DFT results

## Sc-Ni-Cu-Al compound Sc3Ni2CuAl3 [P-62m]
r2SCAN results
lowest plasmon energy: 14.46 eV
hyperbolic bandwidth: 0.00 eV

## V3CAs [Cmcm]
r2SCAN results
lowest plasmon energy: 21.65 eV
hyperbolic bandwidth: 0.00 eV

## K-Ag compound K2Ag [P6/mmm]
r2SCAN results
lowest plasmon energy: 1.02 eV
interband transition threshold: 1.15 eV
extent of the optically clear region above the plasmon energy: 0.13 eV

## barium copper arsenide BaCu8As4 [I4/m]
r2SCAN results
lowest plasmon energy: 13.60 eV
hyperbolic bandwidth: 0.00 eV

## uranium gold silicide UAuSi [P-6m2]
r2SCAN results
lowest plasmon energy: 13.75 eV

## hafnium platinum antimonide HfPt5Sb [P4/mmm]
r2SCAN results
lowest plasmon energy: 21.71 eV
hyperbolic bandwidth: 0.00 eV

## cobalt gallium germanide Co3Ga2Ge [Cmmm]
r2SCAN results
lowest plasmon energy: 20.02 eV
hyperbolic bandwidth: 0.00 eV

## strontium platinum antimonide SrPt2Sb2 [P4/nmm]
r2SCAN results
lowest plasmon energy: 13.71 eV